DFT results

bare Mo(110) versus amorphous SiO2 with 4.1 OH per nm², initial uptake of MoCl5 after the inhibitor acetone (100 Pa; a full layer wherever it stays), precursor at 10 Pa
functional: transition-state theory on optB88-vdW//r2SCAN+rVV10 (no better than guessing on published processes)
remark: r2SCAN+rVV10 missed its lab check on sticking probabilities; first steps on ideal surfaces, not a film's selectivity; one patch of a glass that a learned potential made; the limits are for a further step that takes 1 s or no time; the slab has a lower form; this approach missed its lab check on selectivity; uptake on Mo(110) is rough; uptake on SiO2 may be too low
lower bound on the orders of magnitude by which uptake is faster on Mo(110) than on SiO₂ at 250 °C: -3.6
lower bound on the orders of magnitude by which uptake is faster on Mo(110) than on SiO₂ at 400 °C: -6.5
lower bound on the orders of magnitude by which uptake is faster on Mo(110) than on SiO₂ at 550 °C: -7.9
upper limit of the common logarithm of the uptake rate on Mo(110) divided by that on SiO₂, 250 °C: 0.0
upper limit of the common logarithm of the uptake rate on Mo(110) divided by that on SiO₂, 400 °C: 0.4
upper limit of the common logarithm of the uptake rate on Mo(110) divided by that on SiO₂, 550 °C: 1.0